Simulation summary

trigonal Zn3MgO4 (space group P3m1), neutral Zn-site vacancy (VZn) (site 4 of 6), supercell of 48 atoms by GGA-PBEsol (remark: doubtful: the moment doesn't fit the electron count, so bands are partly filled on this k-mesh) → net spin moment of the cell 1.604 μB, largest spin moment on one atom 0.272 μB